Computed values

When a surface Zr atom (bonded to 7 O, and to N of the adsorbate; 1.4 Å below the adsorbate-free surface's top heavy atom) beside the adsorbed product of the step O-H* + Ta(NMe2)5 → O-Ta(NMe2)4* + HNMe2 on hydroxylated m-ZrO2(001) at a bridging OH coverage of 7.5 nm⁻² (coverage 0.93 per nm²) is calculated with r2SCAN ΔSCF on r2SCAN+rVV10 geometries (remark: its lab check passed, but had no case like this; the product may have lower forms; less sure for a transition metal in a compound), the core-level Zr 3d5/2 binding-energy shift (relative to the substrate's own line) is 0.00 eV, the initial-state part of the Zr 3d5/2 shift (relative to the substrate's own line) is 0.12 eV and the final-state (screening) part of the Zr 3d5/2 shift (relative to the substrate's own line) is -0.12 eV.